| Compound | Space group | System | Theory | Migration barrier [eV] |
|---|---|---|---|---|
| Cl₆CoCs₂Na | Immm, orthorhombic | Naᵢ migration, ion charge: 1, path: the easiest | r²SCAN+U+rVV10 on a learned potential's paths | 0.45 |